compound	case	functional	remark	O 1s BE shift (initial state only) vs. mean O BE of the defect-free film [eV]	ΔEB(O 1s, initial state) with respect to the same site in the defect-free cell [eV]
non-crystalline InGaZnO4 formed by cooling at 3 kelvin per picosecond	O atom (bonded to 3 In and 1 Ga; 3.30 Å from the defect) at interstitial H (charge -1; as a hydroxyl; nearest metals Ga at 2.4 Å, In at 2.4 Å, Zn at 2.4 Å, In at 2.7 Å and Ga at 3.4 Å)	r2SCAN	not checked against measurements; a learned potential made the glass; metals trap two of the electrons, and in HSE06 such forms are almost never as stable as charge +1; includes a lasting rearrangement of the glass; without the cell's charged background, about 0.2 eV higher per unit of positive charge; with the core hole its sign may differ	0.32	-0.10